Calculated properties

compound, space group, case, functional, remark, result, experiment
La2PtAg, P4/mmm, on the lattice of Y2PtAg, hybrid DFT (HSE06), -, density of states within about 0.2 eV of the Fermi level 0.843 states/eV per atom; mean Fermi velocity 5.338 10⁵ m/s, -
alpha′-CoFe, -, -, HISS, -, density of states within about 0.2 eV of the Fermi level 0.121 states/eV per atom; spin polarisation near the Fermi level 95.60 %; largest spin moment on one atom 3.416 μB, "ordered moment 3 μB (CuZn type, for Fe, ordered state)"
HfSiCSn, R3m, -, hybrid DFT (HSE06), -, density of states within about 0.2 eV of the Fermi level 0.527 states/eV per atom; mean Fermi velocity 3.030 10⁵ m/s, -
Mo3S4Se2, P3m1, -, MS-PBEl, -, density of states within about 0.2 eV of the Fermi level 0.417 states/eV per atom, -
Hf2Mn3Ir intermetallic, R-3m, -, WC, not the ground state, density of states within about 0.2 eV of the Fermi level 0.930 states/eV per atom; spin polarisation near the Fermi level 26.99 %; largest spin moment on one atom 2.011 μB, -
BaCa4Cd intermetallic, P4/mmm, under biaxial strain of -1.5% in the (001) plane, DFT (LDA), -, density of states within about 0.2 eV of the Fermi level 1.337 states/eV per atom, -
NbCo2Ti, Fm-3m, -, hybrid DFT (HSE06), -, density of states within about 0.2 eV of the Fermi level 0.572 states/eV per atom; spin polarisation near the Fermi level 73.73 %; shear modulus (Hill average) 85.82 GPa; Young's modulus (Hill average) 219.8 GPa; elastic constant C11 257.7 GPa; elastic constant C12 121.9 GPa, -
SrHgSn intermetallic, P63mc, -2% axial strain in the [0001] direction, BEEF-vdW, -, "density of states within about 0.2 eV of the Fermi level 0.189 states/eV per atom; energy relative to the unstrained cell 1.206 meV/atom; uniaxial stress, positive in tension -0.610 GPa", -
TiZnIn2, P4/mmm, on the lattice of ScZnIn2, r2SCAN+rVV10, -, density of states within about 0.2 eV of the Fermi level 0.359 states/eV per atom, -
manganese indium gallium carbide Mn6InGaC2, Fm-3m, -, HISS, -, density of states within about 0.2 eV of the Fermi level 0.118 states/eV per atom; spin polarisation near the Fermi level 78.77 %; largest spin moment on one atom 3.991 μB, -
lead scandium ruthenium oxide PbSc2RuO6, R3, "+2% (0001) biaxial strain, out-of-plane dimension fixed", DFT (PBEsol), -, "density of states within about 0.2 eV of the Fermi level 0.484 states/eV per atom; spin polarisation near the Fermi level -99.48 %; largest spin moment on one atom 1.177 μB; energy relative to the unstrained cell 11.27 meV/atom; mean in-plane stress, positive in tension 6.952 GPa", -
tantalum ruthenium nitride TaRuN2, Pmm2, -, hybrid DFT (HSE06), -, density of states within about 0.2 eV of the Fermi level 0.257 states/eV per atom; mean Fermi velocity 5.314 10⁵ m/s, -
ZrTiPbN2, Cmcm, on the lattice of ZrTiPbO2, BEEF-vdW, -, density of states within about 0.2 eV of the Fermi level 0.426 states/eV per atom, -
MgYPt4 intermetallic, F-43m, -, DFT (PBEsol), -, density of states within about 0.2 eV of the Fermi level 0.436 states/eV per atom; shear modulus (Hill average) 76.27 GPa; Young's modulus (Hill average) 200.7 GPa; elastic constant C11 260.2 GPa; elastic constant C12 142.6 GPa; elastic constant C44 90.75 GPa, -
Rh5Pt intermetallic, P4/mmm, using the Pd5Pt cell parameters, hybrid DFT (HSE06), doubtful: it relaxed to a cell whose proportions differ from the given one's by over 8%, density of states within about 0.2 eV of the Fermi level 1.076 states/eV per atom, -
Si3C, R3m, external pressure of 2.5 GPa, GFN1-xTB (tight binding), -, density of states within about 0.2 eV of the Fermi level 0.124 states/eV per atom, -